Formula & Space group & Theory & Enthalpy of formation [eV atom⁻¹] \\
\hline
Bi2ZnFeTe5 & P-3m1 & HSE06+D3 & -0.31 \\
YPtAuZn & F-43m & r²SCAN+rVV10 & -0.74 \\
Mn$_4$As$_2$HBr & P-4m2 & r2SCAN & -0.33 \\
K$_5$Sr$_3$Nb$_4$Mo$_4$O$_{24}$ & C2 & r2SCAN & -2.67 \\
LaCrGeO$_5$ & C2/c & r2SCAN & -2.66 \\
Fr$_2$BiCu$_3$F$_{11}$ & Pm & r²SCAN+U & -2.31 \\
Cr1 O5 Si1 Ti1 & C2/c & r²SCAN+U & -2.90 \\
TiWN$_2$ & P4/mmm & r2SCAN & -0.90 \\